Computed values

r²SCAN+rVV10 run on monoclinic Cl₈MgPb₂Sn [P2/m, #10] finished: energy separation between the two highest valence bands = 0.77 eV
r²SCAN run on orthorhombic NNaOSi [Pca2₁, #29] finished: energy separation between the two highest valence bands = 0.31 eV
r²SCAN run on monoclinic AlKO₆Ti₂ [C2/c, #15] finished: energy separation between the two highest valence bands = 0.00 eV
r²SCAN run on La2Bi2O7 [P21] finished: energy separation between the two highest valence bands = 0.20 eV